Computed values

compound; space group; functional; result
Ti3Ir3GeSi2; P-62m; MACE-MPA-0 (machine-learned potential); "C44 96.47 GPa; VRH Poisson's ratio 0.330; longitudinal wave speed cL in a polycrystal 5.272 km/s; polycrystalline transverse sound velocity 2.658 km/s; elastic-constant Debye temperature TD 360.4 K"
MnCo₃ intermetallic; R3̄m; MEAM (force field); "C44 45.08 GPa; VRH Poisson's ratio 0.395; longitudinal wave speed cL in a polycrystal 5.360 km/s; polycrystalline transverse sound velocity 2.232 km/s; elastic-constant Debye temperature TD 336.2 K"
AgZn2InSe4; I-42m; SevenNet-0 (machine-learned potential); "C44 18.26 GPa; VRH Poisson's ratio 0.367; longitudinal wave speed cL in a polycrystal 3.553 km/s; polycrystalline transverse sound velocity 1.630 km/s; elastic-constant Debye temperature TD 183.9 K"
TaMoN₂ (tantalum molybdenum nitride); P3̄m1; SevenNet-l3i5 (machine-learned potential); C44 56.96 GPa